formula & system & functional & shortest bond from adsorbate C to surface Cu [Å] & longest C-C bond length within the adsorbate [Å] \\
\hline
tmm adsorbed on Cu(111) & tmm: trimethylenemethane & rev-vdW-DF2 & 2.05 & 1.45 \\